crystal  space group  system  experiment  functional  remark  result
Rb3GeS3  C2/m  -  -  DFT (r2SCAN)  -  total magnetic moment per atom 0.00 μB/atom
B20 CoSi  P213  -  formation enthalpy -100 kJ/mol (298 K)  DFT (LDA)  -  ΔEf -0.77 eV per atom
Al2ZnPt5  Cmmm  -  -  DFT (r2SCAN)  -  average volume per atom 14.5 Å³/atom
LaBiO2I2  P4mm  -  -  optB86b-vdW  -  ΔEf -1.97 eV per atom
Ca7PbCu16S16  P-3m1  -  -  r2SCANh  -  total magnetic moment per atom 0.00 μB/atom
Ti3VMo  P21/m  (21-1) surface  -  DFT (r2SCAN)  -  specific surface energy 2.33 J/m²
Ba3O  Cmme  -  -  r2SCAN+rVV10  the magnetic order is undecided  total magnetic moment per atom 0.26 μB/atom
Pt7Mg  Fm-3m  -  -  DFT (r2SCAN)  -  modulus of rigidity 72 GPa; tensile modulus 196 GPa